Computed values

A free-standing 1.14 nm thick (001) film of TaP (space group No. 109) (8 atomic layers thick, inequivalent surfaces, Ta-terminated top covered by an ordered nitrogen overlayer at 9 atoms nm⁻², T = 300 K, current ∥ the less conductive in-plane ⟨100⟩ axis) was studied in r2SCAN (remark: not checked against measurements; for the clean film: magnetic here, unlike the bulk, perhaps spuriously; for the clean film: functionals differ widely on its moments), where its ballistic conductance normalised by that of the bare film for the same transport direction equals 1.24. Within r2SCAN, a free-standing 2.95 nm thick (001) film of NbAs (space group No. 109) (20 atomic layers thick, inequivalent surfaces, Nb-terminated top covered by an ordered oxygen overlayer at 8.3 atoms nm⁻², T = 300 K, current ∥ the less conductive in-plane ⟨100⟩ axis) (remark: not checked against measurements; for the clean film: magnetic here, unlike the bulk, perhaps spuriously) is found to have a ballistic conductance normalised by that of the bare film for the same transport direction of 0.965. A free-standing 1.3 nm thick (0001) film of TaN (space group No. 187) (9-atomic-layer slab, Ta termination on both surfaces, ordered H overlayer adsorbed on the upper one at a coverage of 6.7 atoms/nm², 300 K, current ∥ [11̄00]) was studied in PBEsol + non-self-consistent spin-orbit coupling on rescaled r²SCAN geometries (remark: not checked against measurements; a slightly lower magnetic state may exist; for the clean film: functionals differ widely on its moments), where its ballistic conductance normalised by that of the bare film for the same transport direction equals 0.629. Within RPBE on rescaled r²SCAN geometries, a free-standing 1.12 nm thick (101) film of CuAl2 (space group I4/mcm) (18 atomic layers, both faces Al-terminated and cut 0.34 Å above the next Cu layer, with 4.3 Cl atoms/nm² adsorbed in an ordered layer on the top face, 300 K, current along [010]) (remark: not checked against measurements; for the clean film: partly reconstructed from the ideal cut) is found to have a ballistic conductance normalised by that of the bare film for the same transport direction of 0.791.